r2SCAN ΔSCF on r2SCAN+rVV10 geometries gives a C atom (in C4H12NO3Si; bonded to 3 H and Si; one of 2 alike) of the adsorbed product of the step O-SiMe2(NMe2)* + O3 → O-SiMe2(NMeCH2-OOOH)* (earlier: SiMe2(NMe2)2 binds at O-H and loses NMe2 as HNMe2) on α-cristobalite SiO₂ (101) with silanol number αOH = 4.9 nm⁻² (single silanols) (coverage 0.61 per nm²) (remark: not checked against measurements; the product may have lower forms) a ΔBE(C 1s) relative to C bonded to 3 H and 1 Si in Me2Si(NMe2)2(g) of 0.22 eV, a ΔBE_initial(C 1s) vs. C bonded to 3 H and Si in SiMe2(NMe2)2(g) of 0.76 eV and a final-state (FS) component of the C 1s core-electron binding energy shift from C coordinated by 3 H and one Si in gas-phase bis(dimethylamino)dimethylsilane (BDMADMS) of -0.54 eV.
r2SCAN ΔSCF on r2SCAN+rVV10 geometries predicts that a C atom (bonded to 3 H and C; 3.1 Å above the adsorbate-free surface's top heavy atom) of intact adsorbed Ru(EtCp)2 on bare alpha-Al₂O₃ (0001) (coverage 0.73 per nm²) (remark: not checked against measurements) has a core-level C 1s binding-energy shift (relative to C bonded to 3 H and C in gaseous Ru(EtCp)2) of 0.00 eV, an initial-state part of the C 1s shift (relative to C bonded to 3 H and C in gaseous Ru(EtCp)2) of 0.84 eV and a final-state (screening) part of the C 1s shift (relative to C bonded to 3 H and C in gaseous Ru(EtCp)2) of -0.84 eV.
RPBE ΔSCF on r2SCAN+rVV10 geometries predicts that a C atom (bonded to H, O and C, and to 2 Ru of the surface) of intact adsorbed MeCHO on pristine ruthenium (0001) substrate (coverage 0.99 per nm²) (remark: not checked against measurements; at best metastable, as a reacted form is lower) has a core-level C 1s binding-energy shift (relative to C bonded to H, O and C in gaseous MeCHO, after adding the adsorbate-free surface's work function) of -3.39 eV.